First-principles data

monoclinic RbAgO2(100) slab (space group C2/c), 6.5 Å thick film / r²SCAN+D3(BJ) / IP 3.2 eV
Hf9BiSi5 (space group Amm2), middle pair / DFT (PBEsol) / DOS near EF (about ±0.4 eV) 0.611 states/eV per atom / pair binding energy (negative = bound) -0.344 eV
rhombohedral Mg2Ni3Si (space group R-3m), Ni_Si⁰ defect, 24-atom supercell, referenced to the pure elements / DFT (PBEsol) / formation energy 1.9 eV
rhombohedral PdAu12In6(0001) slab (space group R-3), 8.0 Å thick film / r2SCAN meta-GGA / calculated band gap Eg 0.0 eV
hexagonal La3PdSn3Ge2(10-10) slab (space group P-62m), 19.8 Å thick film / DFT (PBEsol) / calculated band gap Eg 0.0 eV
tetragonal TiTa2W5 (space group I4/mmm), Va_W⁰ defect (next to 8 W), supercell of 32 atoms / DFT (PBEsol) / DOS near EF (about ±0.4 eV) 0.868 states/eV per atom
monoclinic Ti8V4Pd3Au (space group Cm) / HSE06 hybrid DFT / calculated band gap Eg 0.0 eV
tetragonal Ti2WRu (space group P4/mmm), Va_W⁰ defect, 32-atom supercell, referenced to the pure elements / vdW-DF2 (remark: doubtful: it includes the strain energy of another functional's geometry) / formation energy 1.6 eV
trigonal La9In3N2 (space group P-3m1), C_N defect, sublattice concentration 1/4 / DFT (PBEsol) / substitution energy E_sub 2.5 eV
rhombohedral V2Mn3Ru3 (space group R3m), Va_Mn⁰ defect (next to 1 Mn, 7 Ru and 6 V), supercell of 32 atoms / r²SCAN+rVV10 (remark: doubtful) / DOS near EF (about ±0.4 eV) 0.820 states/eV per atom / spin polarization ratio near the Fermi energy 7.17 % / net spin magnetization integrated over the cell 38.1 μB / max. atomic spin moment ms 3.760 μB
monoclinic Cu2HfS2Se(001) slab (space group C2/m), 13.3 Å thick film / HSE12 / calculated band gap Eg 1.9 eV
Hf2Ti4In3 (space group C2/m), neutral In-on-Ti antisite (next to 2 Hf, 4 In and 6 Ti), 27-atom cell, from the pure elements / DFT (PBEsol) / formation energy -0.2 eV
monoclinic Zr3Cu4Si4 (space group C2/m), Ta_Zr defect (12-fold site), sublattice concentration 1/9 / r2SCAN meta-GGA / unit-cell parameter a 7.483 Å / lattice parameter b 13.01 Å / unit-cell parameter c 3.892 Å / avg. dopant–NN distance (12 neighbors) 2.816 Å / volume change per atom -1.006 %
Ti2WRh, (110)-oriented film, thickness t ≈ 9 Å / DFT (PBEsol) / unit-cell parameter a 4.371 Å / lattice parameter b 6.256 Å / average distance from each atom to its closest neighbor 2.616 Å / thickness excluding van der Waals radii 6.490 Å
monoclinic tungsten diphosphide (space group C2/m), Ta_W defect, sublattice concentration 1/12 / HSE06 hybrid DFT / substitution energy E_sub -0.8 eV
BGO (BGO), Ru_Bi defect, sublattice concentration 1/8 / DFT (PBEsol) / net spin magnetization integrated over the cell 1 μB / max. atomic spin moment ms 0.631 μB